Simulation summary

compound & symmetry & system & theory & remark & result & experimental value \\
\hline
potassium monoxide & P4₂/mnm, #136 & - & DFT-LDA & doubtful: it includes the strain energy of another functional's geometry & formation energy -1.35 eV/atom & K2O (Fm-3m): formation enthalpy = -361.5 kJ/mol (298 K) \\
tin(II) selenide & P2₁/m, #11 & uniaxial ε_[100] = -3%, ε_⊥ = 0 & r2SCAN+rVV10 & doubtful: the gap is so narrow that the bands may be inverted & hole mass (harmonic mean over directions) 0.102 m_e & unstrained SnSe (orthorhombic, Pnma): hole mass = 0.15 m_e (density-of-states) \\
Ti3Co5 & Cmmm & - & BEEF-vdW & - & density of states within about 0.2 eV of the Fermi level 0.620 states/eV per atom; spin polarisation near the Fermi level -17.83 %; largest spin moment on one atom 0.577 μB & - \\
Ni₃PdInBi & P6̄m2, #187 & - & HSE & - & lowest optical phonon at the zone centre (negative if imaginary) -31.91 cm⁻¹ & - \\
YbNi₂As₂ & I4/mmm, #139 & under biaxial strain of -1% in the (100) plane & r²SCAN & - & energy relative to the unstrained cell 2.237 meV/atom; mean in-plane stress, positive in tension -2.294 GPa & - \\
In₄NAs₂Sb & R3m, #160 & uniaxial ε_[0001] = -3%, ε_⊥ = 0 & optB88-vdW & - & density of states within about 0.2 eV of the Fermi level 0.120 states/eV per atom & - \\
AuCo₂Sn₂ & Pmma, #51 & - & r²SCAN & - & density of states within about 0.2 eV of the Fermi level 0.486 states/eV per atom; spin polarisation near the Fermi level -14.85 %; largest spin moment on one atom 1.101 μB & - \\
HfZr3Mo2Si4 & Amm2 & +2% biaxial strain in the (001) plane & rMS-RPBEl & - & density of states within about 0.2 eV of the Fermi level 0.372 states/eV per atom & - \\
CaAl₂Bi₂ & P6₃/mmc, #194 & - & HSE & - & bulk modulus 43 GPa & - \\
MgCu2In2S5 & P1 & - & HSE & - & calculated band gap 1.13 eV & - \\
SrCd₂F₆ & C2/m, #12 & - & GLLB-SC & - & mean electron effective mass 0.73 m_e & - \\
Hg₄PbTe₅ & R3̄m, #166 & - & r²SCAN & doubtful & density of states within about 0.2 eV of the Fermi level 0.437 states/eV per atom & - \\